First-principles data

According to r2SCAN+rVV10 with HSE06 band edges, a TiSi2 (010) [Fddd]/InN (11-20) stack (remark: this method failed a lab check: a barrier's change between two metals on one substrate) has an electron barrier of -0.92 eV and a hole barrier of 1.61 eV.

According to r2SCAN+rVV10, a film of CuZn (110) on Ti2N (111) has a work of separation of 2.46 J/m², a work of adhesion (at most twice the metal's surface energy) of 2.46 J/m², a contact angle of 58 degrees and a spacing of 2.23 Å.